Calculated properties

We ran PBEsol on cubic GaCr (space group Pm$\bar{3}$m) and found that its DOS near E$_{F}$ (about ±0.4 eV) is 0.942 states/eV per atom, its Hill-averaged shear modulus G$_{H}$ is 35.10 GPa, its Hill-averaged Young's modulus is 95.44 GPa, its maximum local spin moment is 2.777 μ_B and its Poisson's ratio (Voigt–Reuss–Hill average) is 0.360.

When Co3Ni2AgSb6 (space group R-3) is calculated with OFR2, the DOS near E$_{F}$ (about ±0.4 eV) is 0.643 states/eV per atom.

We ran r2SCAN+D3(BJ) on rhombohedral Bi$_{6}$OsO$_{12}$ (space group R$\bar{3}$) and found that its DOS near E$_{F}$ (about ±0.4 eV) is 0.318 states/eV per atom.

When orthorhombic Zn$_{2}$AgMgSe$_{4}$ (space group Ama2) is calculated with rev-vdW-DF2, the DOS near E$_{F}$ (about ±0.4 eV) is 0.397 states/eV per atom.

We ran r2SCAN on tetragonal Cu$_{5}$Ru$_{3}$Nb$_{8}$ (space group P4mm) and found that its DOS near E$_{F}$ (about ±0.4 eV) is 0.691 states/eV per atom, its Hill-averaged shear modulus G$_{H}$ is 55.75 GPa, its Hill-averaged Young's modulus is 153.0 GPa, its single-crystal elastic constant C11 is 302.7 GPa, its single-crystal elastic constant C12 is 136.5 GPa and its single-crystal elastic constant C13 is 165.8 GPa.

We ran mBEEF on L12 In$_{3}$U and found that its DOS near E$_{F}$ (about ±0.4 eV) is 0.651 states/eV per atom and its maximum local spin moment is 2.595 μ_B. When it is measured, the ordered moment is 1 μB (AuCu3 type, for U, neutron diffraction or Mössbauer).

We ran r2SCAN on monoclinic Ni$_{7}$PdSi$_{8}$ (space group Cm) and found that its DOS near E$_{F}$ (about ±0.4 eV) is 0.273 states/eV per atom.

When tetragonal Ni$_{2}$LuGe$_{2}$ (space group I4/mmm) is calculated with PBEsol, the DOS near E$_{F}$ (about ±0.4 eV) is 0.664 states/eV per atom.